First-principles data

At the DD-PBE0 level, interstitial H in amorphous In-Sn-Zn oxide (In:Sn:Zn = 4:1:1) (mean over samples) (remark: a learned potential made the glass; not checked against measurements; some of its traps are shallow in r2SCAN, and may ionise in a larger cell) shows a transition level below conduction band (+1/-1, between each charge's most stable site) of -0.70 eV.
At the HISS level, interstitial oxygen in amorphous indium zinc oxide (In:Zn = 1:3) (at a site where it rests at charge 0 as a peroxide ion, with O bonded to Zn at 1.98 Å, Zn at 2.00 Å, and O bonded to Zn at 1.99 Å, In at 2.14 Å) (remark: a learned potential made the glass; not checked against measurements, and a related check on crystals missed; a single hole may be bound too weakly; one site in one model; includes a lasting rearrangement of the glass) shows a transition level below conduction band (0/-1) of 0.22 eV, a transition level below conduction band (-1/-2) of 1.59 eV, a transition level above valence band (0/-1) of 2.82 eV and a transition level above valence band (-1/-2) of 1.45 eV.
According to DD-PBE0, F occupying the oxygen site in amorphous 2:1:3 In-Ga-Zn oxide (at an O site originally bonded to Zn at 1.88 Å, Zn at 1.92 Å, In at 2.04 Å) (remark: a learned potential made the glass; not checked against measurements; one site in one model; one of its charges may have a lower form; includes a lasting rearrangement of the glass) has a transition level below conduction band (+1/-1) of -0.46 eV.
At the HISS level, F occupying the oxygen site in amorphous 1:1:2 In-Ga-Zn oxide (at an O site originally bonded to Ga at 1.79 Å, Ga at 1.85 Å, Zn at 1.94 Å) (remark: a learned potential made the glass; not checked against measurements; one site in one model; one of its charges may have a lower form; it settled at another place or with other bonds) shows a transition level below conduction band (+1/-1) of -0.63 eV.
At the r2SCAN meta-GGA level, interstitial H in amorphous In-Sn oxide (In:Sn = 5:1) (mean over samples) (remark: a learned potential made the glass; not checked against measurements; the RPA puts such levels lower in energy) shows a transition level below conduction band (+1/-1, between each charge's most stable site, counting only the hydride at -1) of -1.58 eV.
At the HSE06 hybrid DFT level, oxygen vacancy in amorphous In–Ta–O (In:Ta = 5:1) (mean over 3 sites with 2 In + 1 Ta around the O site) (remark: a learned potential made the glass; not checked against measurements; the RPA puts such levels lower in energy; single trapped electrons weren't searched, and may be lower in hybrids; at some sites another trap is over 1 eV lower) shows a transition level below conduction band (+2/0, with both charges kept at one site) of -0.24 eV.
At the DD-PBE0 level, interstitial H in amorphous In-W oxide (In:W = 14:1) (156-atom sample no. 2) (remark: a learned potential made the glass; not checked against measurements) shows a transition level below conduction band (+1/-1, between each charge's most stable site, counting only the hydride at -1) of -0.60 eV and a transition level below conduction band (+1/-1, between each charge's most stable site) of -0.36 eV.
At the DD-RSH-CAM level, F_O in ferroelectric LiTaO₃ in No. 161 (remark: this method missed its lab check) shows a transition level below conduction band (+1/0) of 0.60 eV.
According to HISS, H_i in a-In-Mg-Zn-O (In:Mg:Zn = 3:1:2) (mean over sites) (remark: a learned potential made the glass; not checked against measurements; some of its traps are shallow in r2SCAN, and may ionise in a larger cell) has a transition level below conduction band (+1/-1) of -0.44 eV and a transition level below conduction band (+1/-1, after any downhill hop at each charge) of -0.47 eV.
At the HSE06 (relaxed in HSE06) level, interstitial oxygen in amorphous indium zinc oxide (In:Zn = 2:1) (at a site where it rests at charge 0 as a peroxide ion, with O bonded to In at 2.11 Å, In at 2.23 Å, and O bonded to Zn at 1.97 Å, In at 2.20 Å) (remark: a learned potential made the glass; not checked against measurements, and a related check on crystals missed; the RPA puts such levels lower in energy; one site in one model; includes a lasting rearrangement of the glass) shows a transition level below conduction band (0/-2) of 0.78 eV.
According to DD-RSH-CAM, Znᵢ in α-quartz GeO₂ (remark: a lower state may be missing; the host's gap may be too wide; this method missed its lab check) has a transition level below conduction band (+2/0) of 2.43 eV.
At the DD-RSH-CAM level, Br on S's site in 2H-MoS2 in P63/mmc (remark: this method missed its lab check) shows a transition level below conduction band (+1/0) of 0.52 eV.
According to DD-PBE0, H_i in a-In-Ga-Mg-O (In:Ga:Mg = 1:1:1) (154-atom sample no. 6) (remark: a learned potential made the glass; not checked against measurements) has a transition level below conduction band (+1/-1, between each charge's most stable site, counting only the hydride at -1) of 0.04 eV and a transition level below conduction band (+1/-1, between each charge's most stable site) of 0.55 eV.
According to DD-RSH-CAM, C_O in zeta-Nb₂O₅ (on the 8f site with 2 Nb neighbours at a mean 1.94 Å) (remark: a charge may not be stable) has a transition level below conduction band (+4/+1) of 0.92 eV.
At the HSE06 hybrid DFT level, H_i in a-In-Si-Zn-O (In:Si:Zn = 3:1:2) (145-atom sample no. 5) (remark: a learned potential made the glass; not checked against measurements; the RPA puts such levels lower in energy) shows a transition level below conduction band (+1/-1, between each charge's most stable site, counting only the hydride at -1) of -0.76 eV and a transition level below conduction band (+1/-1, between each charge's most stable site) of -0.38 eV.
At the HSE06 (relaxed in HSE06) level, N_O in amorphous Ga-Zn oxide (Ga:Zn = 1:1) (at an O site originally bonded to Ga at 1.85 Å, Ga at 1.86 Å, Ga at 1.87 Å) (remark: a learned potential made the glass; not checked against measurements, and a related check on crystals missed; the RPA puts such levels lower in energy; one site in one model) shows a transition level below conduction band (+1/-1) of 1.38 eV.
According to r2SCAN meta-GGA, interstitial O in amorphous In2O3 (at a site where it rests at charge 0 as a peroxide ion, with O bonded to In at 2.20 Å, In at 2.49 Å, In at 2.58 Å, In at 2.65 Å, and O bonded to In at 2.21 Å, In at 2.27 Å, In at 2.31 Å) (remark: a learned potential made the glass; not checked against measurements, and a related check on crystals missed; a single hole may be bound too weakly; one site in one model; a lower form of another sort isn't counted) has a transition level below conduction band (0/-1) of 0.02 eV, a transition level below conduction band (-1/-2) of 0.78 eV, a transition level above valence band (0/-1) of 0.93 eV and a transition level above valence band (-1/-2) of 0.17 eV.
According to HSE06 hybrid DFT, Ta on Bi's site in BiSbTe3 in P2/m (an ordered alloy) (remark: an unsure finite-size correction; spin-orbit coupling matters here, and is left out; less sure for a partly filled d or f shell; a charge may not be stable; this method missed its lab check) has a transition level below conduction band (+1/0) of 0.11 eV.
According to DD-PBE0, O interstitial in amorphous InGaZnO₄ (cooling rate 270 K/ps) (at a site where it rests at charge 0 as a peroxide ion, with O bonded to Zn at 2.01 Å, Zn at 2.05 Å, In at 2.34 Å, and O bonded to Zn at 2.06 Å, Ga at 2.14 Å) (remark: a learned potential made the glass; not checked against measurements, and a related check on crystals missed; one site in one model; includes a lasting rearrangement of the glass) has a transition level below conduction band (0/-2) of 1.44 eV and a transition level above valence band (0/-2) of 1.94 eV.
According to HISS, interstitial H in amorphous In-Si oxide (In:Si = 14:1) (mean over samples) (remark: a learned potential made the glass; not checked against measurements) has a transition level below conduction band (+1/-1, between each charge's most stable site, counting only the hydride at -1) of -0.98 eV.
At the r²SCAN with HSE06 band edges level, Si_F in trigonal YOF (remark: the host's gap may be too narrow) shows a transition level below conduction band (0/-1) of 1.74 eV and a transition level below conduction band (-1/-2) of 1.43 eV.
According to HSE06 hybrid DFT, self-trapped holes (a peroxide at charge +2) in amorphous Ga-Zn oxide (Ga:Zn = 1:2) (mean over sites at the top of the valence band) (remark: a learned potential made the glass; not checked against measurements, and a related check on crystals missed) has a transition level below conduction band (+2/0) of 2.16 eV and a transition level above valence band (+2/0) of 0.57 eV.
According to DD-RSH-CAM + a hydrogenic model with r²SCAN's band mass, Nᵢ in tetragonal SnO (remark: an unsure finite-size correction; a lower state may be missing; the host's gap may be too wide; this method missed its lab check) has a transition level below conduction band (0/-1) of 0.45 eV.
At the HSE06 hybrid DFT level, N_O in amorphous Ga-Zn oxide (Ga:Zn = 5:1) (mean over 11 sites with 3 Ga around the replaced O) (remark: a learned potential made the glass; not checked against measurements, and a related check on crystals missed; the RPA puts such levels lower in energy) shows a transition level below conduction band (+1/-1) of 1.55 eV.